Computed values

Within PBEsol, SrCaHg4Bi4 (P2/m) is found to have an average distance from the Hg site to the atoms in its nearest-neighbour shell of 3.224 Å.